Simulation summary

RPBE//rev-vdW-DF2 gives the surface reaction CH2CCH(ads) + O(ads) → CHCCH(ads) + OH(ads) on Ru(10-11) (remark: not checked against measurements) a reaction energy (each species adsorbed separately) of 0.24 eV.

optB88-vdW//rev-vdW-DF2 predicts that the reaction MoCp(CO)* → Mo(CO)* + (Cp)* on Mo(321) (remark: this method puts whole depositions too far uphill) has a reaction energy (each species adsorbed separately) of 0.15 eV.